Calculated properties

A Sb dopant on a N site in wurtzite aluminium nitride (space group P63mc) (charge +2, spin 1, about Cs symmetry, nucleus: N with 4 Al at 1.87 to 1.91 Å, 2.99 Å from the atom with the most spin, mean of 2 alike) was studied in HSE06, where its smallest-magnitude principal value of the ¹⁴N hyperfine tensor equals 6.22 MHz, its ¹⁴N principal hyperfine coupling constant (middle by magnitude) equals 6.26 MHz, its A(¹⁴N) principal value (largest in magnitude) equals 15.4 MHz and its part of the ¹⁴N hyperfine constant a_iso due to core-electron spin polarization equals -2.90 MHz.